Calculated properties

RPBE//rev-vdW-DF2 run on elementary step CH3CH2CH2CH3* + * → CH3CH2CH2CH2* + H* on Mo(110) finished: transition-state energy relative to the gas-phase reactant = 1.25 eV
r2SCAN+rVV10//rev-vdW-DF2 run on reaction Ru(acac)3* → Ru(CH3C(O)CHC(CH2)O)(acac)2* + H* on Ru(0001) precovered with 1.3 acac per nm², 1.59 nm² cell, acac: acetylacetonate (remark: the same calculation in rev-vdW-DF2 missed its lab check on clean surfaces' barriers; any barrier to entering the layer is left out) finished: transition-state energy relative to the gas-phase reactant = -2.90 eV